Simulation summary

Calculations on the C interstitial in diamond cubic silicon (charge -1, spin 1/2, about Cs symmetry, nucleus: Si with 1 C at 1.81 Å and 3 Si at 2.32 to 2.44 Å, 2.71 Å from the atom with the most spin) with r2SCAN on HSE06 geometries yield an integrated spin magnetization in the atom's Voronoi volume of 0.015 electrons.